DFT results

formula & system & method & shortest bond from adsorbate O to surface Pd [Å] \\
\hline
methanol adsorbed on clean Pd(111) & coverage 0.95 × 10¹⁴ cm⁻², molecular state & rev-vdW-DF2 & 2.32 \\